- La5Ni2As (P2_1/m), no spin: r²SCAN formation energy from the elements -0.56 eV atom⁻¹
- Li6MgF8(210) surface (Fm-3m): r²SCAN surface energy σ 0.71 J/m^2
- Ca12La3SmO14 (P4mm): r²SCAN (remark: 4f moments left out) maximum local magnetic moment 0.14 μ_B, magnetization 0.03 T, absolute value of the spin polarization at E_F 36 %
- Gd2Mg2O5 (Pnnm): r²SCAN crystallographic density D_x 6.01 g/cm³, E_hull (compound itself excluded from the hull) 118 meV per atom, cohesive energy 6.12 eV atom⁻¹
- LuVBi2 (P4/nmm): r2SCAN+rVV10 (remark: the magnetic order is undecided) maximum local magnetic moment 2.32 μ_B, magnetization 0.00 T, absolute value of the spin polarization at E_F 0.00 %, energy by which FM order is favored over the best competing order -2 meV per magnetic atom
- La2Cu2O5 (P2/c): r2SCAN+U crystallographic density D_x 6.80 g/cm³, E_hull (compound itself excluded from the hull) 73 meV per atom
- In2W2O5 (P-1): r²SCAN magnetic moment 0.00 μB per atom
- Ga2V4S7 (C2/m): HSE calculated smallest valence-to-conduction band separation at the same k-point 1.48 eV
- calcium silicon nitride (I-42d): the RPA on formation and cohesion (on r2SCAN's orbitals) formation energy from exact exchange plus RPA correlation (EXX+RPA) -1.33 eV atom⁻¹, cohesive energy in the random-phase approximation 5.22 eV atom⁻¹
- Y2PtZrO6 (C2/m): r2SCANh cell volume per atom 13.4 Å3/atom
- NiCu2 (Immm): r²SCAN cell volume per atom 11.0 Å3/atom
- BaB8 (P4/mmm): r²SCAN cell volume per atom 11.3 Å3/atom
- Ti3Ru2Ir3Si2O20 (Cmmm): r2SCAN+U (remark: the magnetic order is undecided) maximum local magnetic moment 0.28 μ_B, magnetization 0.05 T, absolute value of the spin polarization at E_F 15 %, energy by which FM order is favored over the best competing order -3.7 meV per magnetic atom
- Hf2B (Cmcm): r²SCAN crystallographic density D_x 12.60 g/cm³, E_hull (compound itself excluded from the hull) 63 meV per atom, cohesive energy 6.78 eV atom⁻¹, electronic DOS g(E_F) 0.54 per eV per atom
- manganese ferrite (P3m1): r2SCAN+U+rVV10 bulk modulus 103 GPa [lab value: MnFe2O4 (spinel, Fd-3m): bulk modulus = 185 GPa]
- Cu3OsO6 (Ia-3): r2SCAN+U cell volume per atom 10.7 Å3/atom
- Ga3N2 (P-4m2): r²SCAN formation energy from the elements -0.49 eV atom⁻¹
- CoPt2 (Immm): r²SCAN formation energy from the elements -0.10 eV atom⁻¹
- SrRu2O4 (P4_2/mmc): r²SCAN cell volume per atom 15.9 Å3/atom
- BeSiP2 (I-42d), (211) surface: r²SCAN surface energy σ 1.28 J/m^2
- BaCuFeO3 (Ima2): r2SCAN+U magnetic moment 0.00 μB per atom
- CaV4CoInSi (C2/m): r²SCAN maximum local magnetic moment 1.03 μ_B, magnetization 0.00 T, absolute value of the spin polarization at E_F 0.00 %, energy by which FM order is favored over the best competing order -9 meV per magnetic atom
- Ag2TeO2 (P321): r2SCAN+rVV10 cell volume per atom 19.8 Å3/atom
- AgP2 (P21/c): r²SCAN bulk modulus 72 GPa
- Nb5Sn3 (I4/mcm): r²SCAN shear modulus μ 78 GPa, modulus of elasticity in tension 201 GPa
- FeCoNi2B2 (Fmm2): r²SCAN (remark: the magnetic order is undecided) energy by which FM order is favored over the best competing order 4 meV per magnetic atom
- ArSe2 (C2/c): r2SCAN+rVV10 calculated band-gap energy 2.07 eV
- Cu2PdGeO5 (P2/m): r²SCAN crystallographic density D_x 6.01 g/cm³, E_hull (compound itself excluded from the hull) 110 meV per atom, cohesive energy 4.31 eV atom⁻¹, electronic DOS g(E_F) 0.14 per eV per atom
- Ca2CuSb (Fm-3m): r2SCAN+rVV10 magnetic moment 0.00 μB per atom
- Mn2CoSi(001) surface (P4/nmm): r²SCAN surface energy σ 1.71 J/m^2
- Li2Mn4GeSbN2 (P4/mmm): r²SCAN cell volume per atom 13.1 Å3/atom
- TaWCo4B2 (Amm2): r²SCAN shear modulus μ 157 GPa, modulus of elasticity in tension 396 GPa